First-principles data

amorphous In-Ga oxide (In:Ga = 1:5), Ga atom (neighbours O at 1.87, 1.87 and 1.89 Å; nearest metal In at 2.95 Å; 1.66 Å from the defect) with the most spin in its sphere at an O vacancy holding one H (charge 0; as H on metal; the missing O was bonded to 1 In and 2 Ga; nearest metals Ga at 1.7 Å, In at 1.9 Å, Ga at 2.3 Å, Ga at 3.3 Å and In at 3.4 Å) / LAK on r2SCAN geometries (remark: not checked against measurements; a learned potential made the glass; the isotropic part lacks core polarization; this form is never the stable one in HSE06) / Fermi contact term of the ⁶⁹Ga nucleus 3124 MHz / principal ⁶⁹Ga hyperfine coupling constant of smallest magnitude 3047 MHz / ⁶⁹Ga hyperfine principal value (intermediate in magnitude) 3048 MHz / largest-magnitude principal component of the gallium-69 hyperfine interaction 3276 MHz
glassy Ga2O3, O atom (bonded to 3 Ga; 3.39 Å from the defect) at an O vacancy (charge 0; the missing O was bonded to 4 Ga; nearest metals Ga at 2.0 Å, Ga at 2.1 Å, Ga at 2.3 Å, Ga at 2.3 Å and Ga at 3.1 Å) / r2SCAN meta-GGA (remark: not checked against measurements; a learned potential made the glass; with the core hole its sign may differ) / O 1s binding energy shift in the initial-state approximation, relative to the O mean in the pristine film -0.53 eV / initial-state O 1s core-level binding energy shift relative to the same atom in the defect-free structure -0.27 eV
clean AlN(10-10), ordered monolayer of the thiol C4H10S (R-SH → RS* + H*, R = butyl, H* on a surface anion), surface density 3.24 molecules per nm², 1 in each cell / BEEF-vdW on rev-vdW-DF2 geometries (remark: not checked against measurements) / grafting energy per molecule from the vapour onto the ungrafted surface (favourable when negative) -3.05 eV
β-Si3N4(0001) with 6.0 NH2 and 6.0 NH per nm², etch step (*N)2(*NH)Si(OH) + H2O(g) + NH3(g) → (*N)(*NH)Si(OH)2 + *NH + NH3(g) (H2O breaking the Si-N back bond (to *N), with NH3 as the proton's relay), 1.50 nm² cell / RPBE//r2SCAN+rVV10 (remark: not checked against measurements) / combined adsorption energy E_ads of both molecules in the pre-reaction complex (negative if favourable) -0.36 eV / energy of reaction for infinitely separated reactants and products 1.78 eV / reaction energy from separated reactants to separated products at the most favorable site found 0.53 eV / relative energy of the adsorbed product state (separated reactants = 0) 1.72 eV